formula	symmetry	system	theory	remark	result
AlB2-type TiB2	P6/mmm	interstitial O	PBEsol	-	binding energy of one added O atom -2.18 eV; volume that one added O atom takes up 10.5 Å³; change of the cell's net moment with one O atom added 0.00 μB
Ba₃Fe₂O₆	I4/mmm	O self-interstitial (Oᵢ)	r2SCAN+U	-	binding energy of one added O atom 0.64 eV; volume that one added O atom takes up 1.6 Å³; change of the cell's net moment with one O atom added 0.00 μB; size of the change of volume on adding one O atom 1.6 Å³
Sr₆Mn₂Fe₂O₁₃	P4/mmm	O self-interstitial (Oᵢ)	r2SCAN+U	-	binding energy of one added O atom 0.63 eV; volume that one added O atom takes up -1.3 Å³; change of the cell's net moment with one O atom added 0.00 μB; size of the change of volume on adding one O atom 1.3 Å³
Rb₂Ba₂₂Si₈O₃₉	P4/m	O self-interstitial (Oᵢ)	r2SCAN	may include the filling of a band	binding energy of one added O atom 1.40 eV
K₆Mo₂O₉	P-3m1	O self-interstitial (Oᵢ)	r2SCAN	-	binding energy of one added O atom 0.88 eV; volume that one added O atom takes up 11.4 Å³; change of the cell's net moment with one O atom added 0.00 μB
SrFe₃(PO₄)₃	Imma	O self-interstitial (Oᵢ)	r2SCAN+U	-	binding energy of one added O atom -1.00 eV; volume that one added O atom takes up 5.4 Å³; change of the cell's net moment with one O atom added 0.00 μB; size of the change of volume on adding one O atom 5.4 Å³
Zr₆SiSb₂	Immm	O at an interstitial site (Oᵢ)	r2SCAN	-	binding energy of one added O atom 4.54 eV; volume that one added O atom takes up 6.7 Å³; change of the cell's net moment with one O atom added 0.00 μB
Ba5Sn2O9	C2/m	interstitial O	r2SCAN	-	binding energy of one added O atom 0.81 eV; volume that one added O atom takes up 7.1 Å³; change of the cell's net moment with one O atom added 0.00 μB
κ-Hf₉Mo₄Ni	-	O at an interstitial site (Oᵢ)	r2SCAN	-	binding energy of one added O atom 5.77 eV; volume that one added O atom takes up 1.0 Å³; change of the cell's net moment with one O atom added 0.00 μB
TiSb (titanium monoantimonide)	P2₁3	O at an interstitial site (Oᵢ)	r2SCAN	-	binding energy of one added O atom 2.50 eV; volume that one added O atom takes up 11.9 Å³; change of the cell's net moment with one O atom added 0.00 μB
Hf₂MnIr	Fm-3m	O at an interstitial site (Oᵢ)	r2SCAN	-	binding energy of one added O atom 2.78 eV; volume that one added O atom takes up 6.2 Å³; change of the cell's net moment with one O atom added 0.00 μB
TiIrGe	Pnma	O at an interstitial site (Oᵢ)	r2SCAN	-	binding energy of one added O atom 1.68 eV; volume that one added O atom takes up 9.1 Å³; change of the cell's net moment with one O atom added 0.00 μB
Hf₂AsTe	P6₃/mmc	O at an interstitial site (Oᵢ)	r2SCAN	-	binding energy of one added O atom 3.05 eV; volume that one added O atom takes up 11.0 Å³; change of the cell's net moment with one O atom added 0.00 μB
FeAs₂O₄	P4₂/mbc	O self-interstitial (Oᵢ)	r2SCAN+U	-	binding energy of one added O atom 1.07 eV; volume that one added O atom takes up 2.7 Å³; change of the cell's net moment with one O atom added 0.00 μB; size of the change of volume on adding one O atom 2.7 Å³
Hf₅GaGe₃	P6₃/mcm	O at an interstitial site (Oᵢ)	r2SCAN	-	binding energy of one added O atom 2.36 eV; volume that one added O atom takes up 13.5 Å³; change of the cell's net moment with one O atom added 0.00 μB
Nb₅GaAs₂	I4/mcm	O at an interstitial site (Oᵢ)	r2SCAN	-	binding energy of one added O atom 2.42 eV; volume that one added O atom takes up 11.4 Å³
Fe₂SiO₄ (iron orthosilicate)	R-3	O self-interstitial (Oᵢ)	r2SCAN+U	-	binding energy of one added O atom 1.34 eV; volume that one added O atom takes up -7.9 Å³; change of the cell's net moment with one O atom added 0.00 μB
CaCo3As8O16	P-4b2	interstitial O	r2SCAN+U	-	binding energy of one added O atom 1.09 eV; volume that one added O atom takes up 2.4 Å³; change of the cell's net moment with one O atom added 0.00 μB; size of the change of volume on adding one O atom 2.4 Å³
Cs₁₆W₇O₂₉	Pm	O self-interstitial (Oᵢ)	r2SCAN	-	binding energy of one added O atom 1.22 eV; volume that one added O atom takes up 4.3 Å³; change of the cell's net moment with one O atom added 0.00 μB
Ba₆Sr₄V₆O₂₅	P1	O self-interstitial (Oᵢ)	r2SCAN	-	binding energy of one added O atom 1.06 eV; volume that one added O atom takes up -7.9 Å³
Ti₈VB₁₈	P6/mmm	O at an interstitial site (Oᵢ)	PBEsol	-	binding energy of one added O atom -2.28 eV; volume that one added O atom takes up 10.6 Å³; change of the cell's net moment with one O atom added 0.00 μB
Rb₂CdO₂	P2₁/c	O self-interstitial (Oᵢ)	r2SCAN	-	binding energy of one added O atom 0.25 eV; volume that one added O atom takes up 15.0 Å³; change of the cell's net moment with one O atom added 0.00 μB
Ti3InB	Pm-3m	interstitial O	r2SCAN	-	binding energy of one added O atom 3.91 eV; volume that one added O atom takes up 3.9 Å³; change of the cell's net moment with one O atom added 0.00 μB
La₂Ni₂O₅	C2/c	O self-interstitial (Oᵢ)	r2SCAN+U	-	binding energy of one added O atom 1.69 eV; volume that one added O atom takes up 4.1 Å³; change of the cell's net moment with one O atom added 0.00 μB; size of the change of volume on adding one O atom 4.1 Å³